{"formula": "tetragonal InGaP2(001) [zincblende (100)]/cubic NaCl(100)", "xc": "r2SCAN+rVV10", "work of interfacial separation [J/m^2]": 0.509, "shortest nearest-neighbor distance across the interface [Å]": 2.99, "interface dipole Δ [eV]": 1.14}
{"formula": "F-43m YPtSb(110) on Pnma LaGaO3(100)", "xc": "r2SCAN+rVV10", "work of interfacial separation [J/m^2]": 1.44, "shortest nearest-neighbor distance across the interface [Å]": 2.08, "interface dipole Δ [eV]": -0.308}
{"formula": "tetragonal HfO2(101)/orthorhombic Rb2PtS2(011) interface", "xc": "r2SCAN+rVV10 with HSE06 band edges", "hole barrier from HfO2 into Rb2PtS2 [eV]": -2.66, "electron barrier from Rb2PtS2 into HfO2 [eV]": 1.24}
{"formula": "hexagonal YCo5(10-10)/tetragonal Ag2BaGeS4(110)", "xc": "r2SCAN+rVV10", "remark": "this method failed a lab check: work of separation", "work of interfacial separation [J/m^2]": 1.94}
{"formula": "Ag/W", "xc": "r2SCAN", "γ_int [J/m^2]": 2.11, "ideal work of adhesion [J/m^2]": 2.34}
{"formula": "cubic Ag(100)/monoclinic Al2O3(100)", "xc": "r2SCAN+rVV10", "shortest nearest-neighbor distance across the interface [Å]": 2.69, "interface dipole Δ [eV]": 1.08}
{"formula": "Fm-3m Au(111) on R-3m PtCoO2(0001)", "xc": "r2SCAN+rVV10", "work of interfacial separation [J/m^2]": 3.89, "shortest nearest-neighbor distance across the interface [Å]": 2.83, "contact potential [eV]": 0.126}
{"formula": "cubic AlAs(110)/SnSe(100) [Pnma] interface", "xc": "r2SCAN+rVV10 with HSE06 band edges", "hole barrier from AlAs into SnSe [eV]": -0.457, "electron barrier from SnSe into AlAs [eV]": 0.540}
{"formula": "tetragonal CuAl2(211)/cubic LaN(100)", "xc": "r2SCAN+rVV10", "remark": "this method failed a lab check: work of separation", "work of interfacial separation [J/m^2]": 1.75}
{"formula": "Zn-doped Cu at 750 K", "xc": "r2SCAN", "segregation free energy at grain boundaries (ΔF_seg) [eV]": -0.141, "E_seg,min [eV]": -0.183, "solute misfit volume [Å3]": 1.91}
{"formula": "tetragonal FePd(101) contact to TiO2(101) [P42/mnm]", "xc": "r2SCAN+rVV10 with HSE06 band edges", "remark": "this method failed a lab check: a barrier's change between two metals on one substrate", "electron barrier height [eV]": 0.481, "hole barrier height [eV]": 2.89}
{"formula": "hBN bilayer", "xc": "r2SCAN+rVV10", "remark": "this method failed a lab check: work of separation", "interlayer separation energy [J/m^2]": 0.307}